First-principles data

cubic Mg₃CdS₄ (P-43m) was studied in DFT-r2SCAN, where its formation energy from the elements equals -1.44 eV atom⁻¹.
Within r2SCAN+U, trigonal ZnCrF₄ (P3) is found to have a formation energy from the elements of -2.63 eV atom⁻¹.
Within DFT-r2SCAN, triclinic Ni₂AlZr₂N₅ (P1) is found to have a formation energy from the elements of -1.03 eV atom⁻¹.
Ag2S2O5 (P21/m) was studied in r2SCAN+rVV10, where its formation energy from the elements equals -0.87 eV atom⁻¹.
orthorhombic Cs₂BeCl₄ (Pnma) was studied in r2SCAN0, where its formation energy from the elements equals -2.14 eV atom⁻¹.
Within DFT-r2SCAN, HfTiN (Cmmm) is found to have a formation energy from the elements of -1.39 eV atom⁻¹.
Within r2SCAN+rVV10, orthorhombic NiCoMoS₄ (Pmm2) is found to have a formation energy from the elements of -0.67 eV atom⁻¹.
monoclinic LiCuMgCrO₄ (P2/m) was studied in r2SCAN+U, where its formation energy from the elements equals -2.09 eV atom⁻¹.
Zn2Ni2O3(O2) (R-3m) was studied in r2SCAN+U, where its formation energy from the elements equals -1.22 eV atom⁻¹.
rhombohedral Mg₂MnVO₄ (R-3m) was studied in r2SCAN+U, where its formation energy from the elements equals -2.54 eV atom⁻¹.
Sc3InSe6 (P2/c) was studied in r2SCAN+rVV10, where its formation energy from the elements equals -1.64 eV atom⁻¹.
Within DFT-r2SCAN, monoclinic Ga₈Si (P2/c) is found to have a formation energy from the elements of 0.02 eV atom⁻¹.
Within DFT-r2SCAN, triclinic ZrMo₂O₅ (P1) is found to have a formation energy from the elements of -2.46 eV atom⁻¹.
tetragonal FeRhAl₂ (P4/mmm) was studied in DFT-r2SCAN, where its formation energy from the elements equals -0.66 eV atom⁻¹.
Cs8VAs14O3F (P1) was studied in r2SCAN+rVV10, where its formation energy from the elements equals -1.02 eV atom⁻¹.
Within DFT-r2SCAN, tetragonal NbO(PO₄) (P4/n) is found to have a formation energy from the elements of -2.69 eV atom⁻¹.